Computed values

* AgCuSiTe3 in Cc, temperature: 300, bands: hse06, carriers: holes, doping: 19: phonons at Γ and the response to a field (r²SCAN) static relative permittivity supplied to AMSET 14.7, effective polar phonon frequency in energy units 21 meV
* (010)-oriented monoclinic Pd₃CuZn₅ surface in C2/m: r2SCAN specific surface energy 1.41 J m⁻²
* trigonal MgCd₂GeTe₂Se₂ in P3m1: DD-RSH-CAM with spin-orbit coupling calculated VBM–CBM gap 1.00 eV
* monoclinic ordered InGaGe₀.₅Si₀.₅As₁.₅P₀.₅ in Cm: HSE06 calculated VBM–CBM gap 1.08 eV
* rhombohedral Ti₂V₃C₅ in R3̄m: phonons alone in r²SCAN, at 300 K electronic mean free path ℓ at T = 300 K calculated with r²SCAN 2.1 nm
* InSb3Te6 in P21/m, (101) surface: r²SCAN+rVV10 ionization energy 4.80 eV
* LiBe2GaSe4 in I-4: first-order quasi-harmonic phonons in HSE06 (with r²SCAN's k-mesh correction) V(300 K) from first-order QHA with HSE06 19.92 Å³/atom, degree of cancellation of the positive part of the thermal expansion by negative-γ phonon modes at 300 K with the HSE06 hybrid functional 3 %
* MnPdPt2O6 in P2/m: r²SCAN+U crystallographic density Dx 9.36 g/cm³, energy relative to competing phases 52 meV/atom, Fermi-level density of states 0.24 per eV per atom
* cubic IrGe₂ in Fm3̄m: r²SCAN+rVV10 plasma frequency along the a axis 6.37 eV, plasma frequency ωp along b 6.37 eV, ħω_p,c 6.37 eV, maximum directional plasma frequency ωp,max 6.37 eV
* (110)-oriented cubic La₆In₂B surface in Fm3̄m: r2SCAN specific surface energy 0.84 J m⁻²
* rock-salt scandium(II) oxide: isotropic Eliashberg theory in PBEsol isotropic Migdal–Eliashberg critical temperature 16.9 K
* tetragonal FeNbO₄ (ferric niobate) in P4̄2₁m, (110) face: r²SCAN+U specific surface energy 0.71 J m⁻²
* Ga4GeSb2Se in I-42m: Boltzmann equation in r²SCAN+rVV10 fraction of the phonon thermal conductivity carried by interband tunneling at 300 K (r2SCAN BTE) 1.15 %, κL,max/κL,min at 300 K (r2SCAN, BTE) 1.10, smallest eigenvalue of the κL tensor at 300 K (r2SCAN-BTE) 9.36 W/(m·K), average frequency-normalised phonon linewidth at 300 K (Boltzmann transport, r2SCAN) 0.86 %, r²SCAN+rVV10 κl,avg at T = 300 K 9.97 W/(m·K)
* tetragonal Ca₂HBr₂F in P4₂/nmc: r²SCAN+rVV10 formation energy from the elements -2.44 eV atom⁻¹
* (011̄1)-oriented trigonal BaMg₂N₂ surface in P3̄m1: r2SCAN ionization energy 2.54 eV
* AgZn3 in P63/mmc: r2SCAN crystallographic density Dx 8.54 g/cm³, energy relative to competing phases 8 meV/atom, E_coh 1.85 eV atom⁻¹, Fermi-level density of states 0.21 per eV per atom
* monoclinic NaLu₃Si₂O₉ in P2₁/c: HSE06 calculated minimum vertical gap between the valence and conduction bands 5.76 eV
* rhombohedral LiGa₃Al₆SnAs₁₀ in R3m: r2SCAN formation energy from the elements -0.54 eV atom⁻¹
* rhombohedral LaFe₆Ni₂TlSb₂₄ in R3̄, temperature: 300: r2SCAN lattice contribution to the thermal conductivity at 300 K, maximized over direction (Boltzmann equation, r2SCAN functional) 2.55 W/(m·K), isotopically pure average lattice thermal conductivity at 300 K (r2SCAN, BTE) 2.35 W/(m·K), four-phonon scattering rate of heat-carrying phonons normalized to their total rate at 300 K (Boltzmann equation, r2SCAN functional) 11.0 %, phonon mean free path at 50% cumulative lattice thermal conductivity at 300 K (BTE, r2SCAN) 29.6 nm, lattice thermal conductivity along the a axis at 300 K from the Boltzmann transport equation with r2SCAN 2.23 W/(m·K), component of the lattice thermal conductivity tensor along b at 300 K (DFT-r2SCAN, BTE) 2.23 W/(m·K)
* cubic KSrSi₂O₆ in Fm3̄m: r2SCAN shear modulus μ 149 GPa, Young's modulus 363 GPa
* Cu2WSe4 in I-42m: r2SCAN crystallographic density Dx 5.99 g/cm³, energy relative to competing phases -24 meV/atom, E_coh 4.10 eV atom⁻¹
* tetragonal Sc₁₇Ti₁₈N₃₆ in I4̄m2, wavelength: 633, thickness: 10: r²SCAN, from the optical spectrum free-carrier plasma frequency ωp 3.44 eV
* tetragonal V₅WSi₂ in P4̄: r2SCAN formation energy from the elements -0.35 eV atom⁻¹
* monoclinic Ga₄V₂O₁₁ in P2₁/c: r2SCAN shear modulus μ 28 GPa, Young's modulus 73 GPa
* NaCuO2 in C2/m, temperature: 300, mass of: Na, mass: 39.1: Boltzmann equation in r²SCAN+U, with Na's mass set to 39.1 relative coherence contribution to the lattice thermal conductivity at 300 K (BTE, r2SCAN+U, mass of one element modified) 1.27 %, four-phonon scattering fraction for heat-carrying phonons at 300 K (BTE, r2SCAN+U, one element's mass changed) 14.0 %, phonon mean free path at 50% cumulative lattice thermal conductivity at 300 K (BTE, r2SCAN+U, one element's mass changed) 16.4 nm, a-axis lattice thermal conductivity at 300 K (BTE, r2SCAN+U, atomic mass of one element modified) 5.46 W/(m·K), lattice thermal conductivity along the b axis at 300 K (BTE, r2SCAN+U) with the atomic mass of one element modified 31.51 W/(m·K), lattice thermal conductivity along the c axis at 300 K (BTE, r2SCAN+U, one element's mass altered) 6.38 W/(m·K)
* monoclinic Ag₃Cu₈AuO₆ in C2/m, temperature: 300: Boltzmann equation in PET-MAD, on a structure that the potential relaxed and DFT didn't off-diagonal share of the lattice thermal conductivity at 300 K in an MLIP-based BTE calculation 19.38 %, four-phonon scattering fraction for heat-carrying phonons at 300 K (BTE, MLIP) 19.9 %, MFP below which phonons contribute 50% of κ_lat at 300 K (ML potential, BTE) 4.0 nm, κph(300 K) along a from Boltzmann transport with a machine-learned force field 1.67 W/(m·K), MLIP-BTE κl ∥ b at 300 K 1.73 W/(m·K), phonon thermal conductivity along the c axis at 300 K from the BTE with an ML potential 1.50 W/(m·K)
* rhombohedral Cu₃Au₃Ta₂Te₈ in R3m, temperature: 300: r2SCAN lattice contribution to the thermal conductivity at 300 K, maximized over direction (Boltzmann equation, r2SCAN functional) 1.84 W/(m·K), isotopically pure average lattice thermal conductivity at 300 K (r2SCAN, BTE) 1.81 W/(m·K), four-phonon scattering rate of heat-carrying phonons normalized to their total rate at 300 K (Boltzmann equation, r2SCAN functional) 10.4 %, phonon mean free path at 50% cumulative lattice thermal conductivity at 300 K (BTE, r2SCAN) 96.1 nm, lattice thermal conductivity along the a axis at 300 K from the Boltzmann transport equation with r2SCAN 1.79 W/(m·K), component of the lattice thermal conductivity tensor along b at 300 K (DFT-r2SCAN, BTE) 1.79 W/(m·K)
* orthorhombic ScTiB₄ in Pmma: PBEsol bulk modulus K 231 GPa
* monoclinic Cs₂TlGaTe₄ in C2/c: r2SCAN volume per atom 43.1 Å³/atom
* tetragonal BaZn₂N₂ in I4₁/amd: r²SCANh volume per atom 18.3 Å³/atom
* Sc3Os3BeGe2 in P-62m, (10-11) surface: r2SCAN work function 3.85 eV
* tetragonal SrOsIrSi₂ in I4̄m2: r2SCAN magnetic moment 0.00 μB per atom